Computed values

Formula	Symmetry	Functional	Remark	Result	experiment
vertical molybdenum sulfide selenide/PtSeS heterostructure of monolayers	-	r2SCAN+rVV10 with HSE06 band edges	-	electron barrier from the lower sheet into the upper 0.222 eV	-
F-43m GaP(110) on Pnnm RuSb2(110), fit 2	-	r2SCAN+rVV10	-	work of separation 0.979 J/m²; shortest distance across 2.54 Å; interface dipole 0.398 eV	-
P4/mmm TiAl(110) on Cmc21 SrBi2Ta2O9(100)	-	r2SCAN+rVV10 with HSE06 band edges	this method failed a lab check: a barrier's change between two metals on one substrate	electron barrier 1.32 eV; hole barrier 2.41 eV	-
La9In3O2	P-3m1	r2SCAN	-	density 6.70 g/cm³; energy above competing phases 59 meV/atom; cohesive energy 4.64 eV/atom; states at Fermi level 0.69 per eV per atom	-
Ca3Al2As4 (calcium aluminum arsenide)	C2/c, #15	r2SCAN+rVV10	-	energy of formation -1.15 eV/atom	-
nickel(001) on a M′-fergusonite-type yttrium tantalate (−111) substrate	-	r2SCAN+rVV10	-	spacing 1.86 Å	-
Pm-3m SrTiO3(100) on Fd-3m Si(100)	-	r2SCAN+rVV10 with HSE06 band edges	-	valence offset (film less substrate) -2.77 eV; conduction offset (film less substrate) -0.552 eV	the interface of Si with SrTiO3: valence band offset 2.38 eV (Si's edge is the higher, film, depends on oxygen content, XPS), conduction band offset 0 eV (in size, photoemission)
vanadium diboride (10-11) (P6/mmm)/InGaP2(100) (P-4m2) [zincblende (110)] Schottky contact	-	r2SCAN+rVV10 with HSE06 band edges	this method failed a lab check: a barrier's change between two metals on one substrate	electron barrier 0.579 eV; hole barrier 1.20 eV	-